hydroxylated α-cristobalite SiO2(101) (single silanols, 4.9 OH/nm²), those unreacted O-H bonds that were held in place (5 per cell) around the step O-H* + Ru(EtCp)(dmpd) → O-Ru(dmpd)* + EtCpH (dmpd = 2,4-dimethylpentadienyl), 1.6 nm² cell
functional: finite-field PBEsol
remark: not checked against measurements; each bond is taken as a local mode
total infrared stretching intensity before the reaction step, polarised perpendicular to the surface: 35 km/mol

monoclinic HfO2(001) after amination, bearing bridging NH2 at 3.8 nm⁻² and bridging OH at 3.8 nm⁻², those unreacted O-H bonds that were held in place (3 per cell) around the step N-H* + SiMe3(NMe2) → N-SiMe3* + HNMe2, 1.1 nm² cell
functional: finite-field PBEsol
remark: not checked against measurements; the product may have lower forms; each bond is taken as a local mode
summed IR stretch intensity (after the step, E ⊥ surface): 2 km/mol